Simulation summary

compound & symmetry & system & observed & theory & remark & result \\
\hline
K2RuCl6 & C2/m & - & - & r²SCAN & - & computed band gap 0.41 eV \\
zincblende CdSe (211) & F-43m & - & - & r2SCAN+rVV10 & - & surface energy 0.61 J/m2 \\
Ca₂O₂F₂ & C2/m & - & - & r²SCAN & - & magnetic moment 0.00 μB/atom \\
Mo₃Ta & Pm-3n & - & - & r²SCAN & - & magnetic moment 0.00 μB/atom \\
scheelite-type WBaO₄ & I4₁/a & - & thermal conductivity 3 W/(m K) (single crystal, 298 K) & Boltzmann equation in r2SCAN & - & share of the lattice thermal conductivity that is tunnelling between modes at 300 K by the Boltzmann equation in r2SCAN 8.52 %; ratio of the best direction's lattice thermal conductivity to the worst's at 300 K by the Boltzmann equation in r2SCAN 1.19; lattice thermal conductivity in r2SCAN at 300 K in the worst direction 2.23 W/(m K); mean width of the phonons, as a share of their frequency, at 300 K by the Boltzmann equation in r2SCAN 2.42 %; mean lattice thermal conductivity at 300 K by the Boltzmann equation in r2SCAN 2.50 W/(m K) \\
InZn₂AgS₄ & I-42m & - & - & strained cells' levels (r2SCAN, without spin-orbit coupling) & - & holes' deformation potential 2.1 eV \\
PtCs₂Te₂ (011) & Immm & - & - & r2SCAN+rVV10 & - & ionization potential 2.96 eV \\
Ti4WIr3 & Im-3m & - & - & GGA-PBEsol & - & shear modulus 57 GPa; Young's modulus 159 GPa \\
Mg₃SiO₅ & P6₃mc & temperature: 300, mass of: Mg, mass: 40.1 & - & Boltzmann equation in r2SCAN, with Mg's mass set to 40.1 & - & mean lattice thermal conductivity at 300 K by the Boltzmann equation in r2SCAN, with one element's mass changed 1.79 W/(m K); lattice thermal conductivity in its best direction at 300 K by the Boltzmann equation in r2SCAN, with one element's mass changed 2.16 W/(m K); lattice thermal conductivity in its worst direction at 300 K by the Boltzmann equation in r2SCAN, with one element's mass changed 1.61 W/(m K); ratio of the best direction's lattice thermal conductivity to the worst's at 300 K by the Boltzmann equation in r2SCAN, with one element's mass changed 1.34; mean lattice thermal conductivity with one isotope of each element at 300 K by the Boltzmann equation in r2SCAN, with one element's mass changed 1.81 W/(m K); mean width of the phonons, as a share of their frequency, at 300 K by the Boltzmann equation in r2SCAN, with one element's mass changed 6.24 % \\
CaO & Fm-3m & temperature: 300 & CaO (rock salt, Fm-3m): thermal conductivity 29 W/(m K) (293 K) & Boltzmann equation in PET-OMat, on a structure that the potential relaxed and DFT didn't & - & share of the lattice thermal conductivity that is tunnelling between modes at 300 K by the Boltzmann equation in a learned potential 0.82 %; share of the heat-carrying phonons' scattering that is by four-phonon collisions at 300 K by the Boltzmann equation in a learned potential 11.3 %; free path beyond which half of the heat is carried at 300 K by the Boltzmann equation in a learned potential 26.5 nm; lattice thermal conductivity along a at 300 K by the Boltzmann equation in a learned potential 20.80 W/(m K); lattice thermal conductivity along b at 300 K by the Boltzmann equation in a learned potential 20.80 W/(m K); lattice thermal conductivity along c at 300 K by the Boltzmann equation in a learned potential 20.80 W/(m K) \\
ScPt2In2 & P-3m1 & - & - & r²SCAN & - & resistivity at 300 K 9.1 μΩ cm \\
VK₃O₄ & I-42m & - & - & r²SCAN & - & density 2.40 g/cm³; energy above competing phases 71 meV/atom; cohesive energy 4.62 eV/atom \\
TaAuCa₂O₆ (001) & P2₁/m & - & - & r²SCAN & may be polar & surface energy 1.07 J/m2 \\
Sn2TeS & Pm & - & - & r2SCAN+rVV10 & - & shear modulus 18 GPa; Young's modulus 44 GPa \\
GaSm₃S₆ & Cmc2₁ & - & - & HSE & 4f levels left out & computed band gap 2.95 eV \\
NbYCa₂O₆ (001) & P2₁/c & - & - & r²SCAN & - & surface energy 1.19 J/m2 \\
Ti2MoAu & P4/mmm & - & - & r²SCAN & - & bulk modulus 170 GPa \\
parkerite-type Bi₂Ni₃S₂ & - & - & - & r2SCAN+rVV10 & - & magnetic moment 0.00 μB/atom \\
Ho2O2S & P-3m1 & - & - & r2SCAN+rVV10 & 4f levels left out & computed band gap 3.38 eV \\
CaCu5-type LaCu5 & P6/mmm & (30-31) surface & - & r²SCAN & - & work function 3.55 eV \\
AuLi₃O₃ & P4₂/mnm & - & - & HSE & - & computed band gap 3.62 eV \\
chalcopyrite GaCuTe₂ & - & - & - & HSE & - & lattice thermal conductivity in its best direction at 300 K by the Boltzmann equation in HSE06 10.24 W/(m K) \\
BiSb₃S₆ & P2₁/m & plane: (0 0 1), donors: 5, acceptors: 5, bias: 0.3, permittivity: 12 & - & HSE06 with spin-orbit coupling, on the junction's k-mesh & - & computed band gap of the junction's crystal, with spin-orbit coupling 1.24 eV \\
Fe₂KS₃ & Cmcm & - & density 3.1 g/cm³ (rasvumite, measured specific gravity) & r²SCAN & - & density 2.97 g/cm³; energy above competing phases -32 meV/atom; cohesive energy 4.08 eV/atom \\